| compound | space group | functional | bulk modulus [GPa] | experimental value |
|---|---|---|---|---|
| Hf3Co2RuB3 | Amm2, no. 38 | SevenNet-0 (machine-learned potential) | 211 | - |
| CaMgSi2O6 | R-3, no. 148 | MACE-MPA-0 (machine-learned potential) | 126 | CaMgSi2O6 (diopside, C2/c): bulk modulus 113 GPa (single crystal, isothermal, static compression) |
| YIn2N3 | Cmcm | PET-MAD-S 1.6 (machine-learned potential) | 139 | - |
| Co4SiV | Pmc21, no. 26 | PET-OMat-S (machine-learned potential) | 217 | - |
| In2Ga2PSb3 | C2 | PET-MAD-S 1.6+D3(BJ) (machine-learned potential) | 52 | - |
| Al3Ga3As4P2 | Cm, no. 8 | GFN1-xTB (tight binding) | 64 | - |
| In3PAsSb | Imm2, no. 44 | PBEsol | 53 | - |
| TiMoN2O2 | C2/m, no. 12 | MACE-MPA-0 (machine-learned potential) | 118 | - |
| ordered Ba0.25Sr0.75 | Fm-3m, no. 225 | PBE | 11 | - |
| Hf2SnGeO8 | Immm, no. 71 | PBEsol | 215 | - |
| TiTaSiGe | Cm, no. 8 | PET-OMat-S (machine-learned potential) | 142 | - |
| Y2Ga4ScAlN8 | P3m1, no. 156 | PET-MAD-S 1.6 (machine-learned potential) | 151 | - |